Formula; Space group; Theory; ΔH_f [eV/atom]
ScZn₄; I4/mmm, tetragonal; r2SCAN; -0.24
La3As2; P-3m1; r2SCAN+rVV10; -1.39
CuC2O2N2H10Cl2; P-1; r2SCAN+rVV10; -0.35
La7Pt2Au2; Imm2; r2SCAN; -0.80
La₂ZnGa₁₀; I4/mmm, tetragonal; r2SCAN; -0.45
YbMgCd2; Fm-3m; r2SCAN; -0.31
Cu6Si; R-3m; r2SCAN; -0.01
La₂YAg₂Al₇; R3̄m, rhombohedral; r2SCAN; -0.46
CaZn₂Al; Cmcm, orthorhombic; r2SCAN; -0.29
Fr₂NiI₅; I4mm, tetragonal; r2SCAN+U+rVV10; -0.90
MgMnTeO₆; P3̄1c, trigonal; r2SCAN+U; -1.88
Cs₃Ni₂Cl₈; C2, monoclinic; r2SCAN+U+rVV10; -1.48
Sr₃PdPt₆B₂; R3̄m, rhombohedral; r2SCAN; -0.83
Fe₄Pd₁₅Pt; P4/mmm, tetragonal; r2SCAN; -0.14
In₁₂Bi₃Sb; P4/mmm, tetragonal; r2SCAN+rVV10; 0.04
C₁₀H₇BrClNO; P1̄, triclinic; r2SCAN+rVV10; -0.09
Ru₂ZnGe; P4/mmm, tetragonal; r2SCAN; -0.12
Na₃CeMn₂Se₆; C2/m, monoclinic; r2SCAN; -1.32
MoNiSi; Pnma, orthorhombic; r2SCAN; -0.48
C8H12IN3; P-1; r2SCAN+rVV10; -0.08
CsHgNiCl₆; C2, monoclinic; r2SCAN+U+rVV10; -1.03
Ca6Mg2O; Fm-3m; r2SCAN; -0.69
ThAg₂P₂; P3̄m1, trigonal; r2SCAN; -0.77
Y₃MgAgAu₂Al₂; Amm2, orthorhombic; r2SCAN; -0.69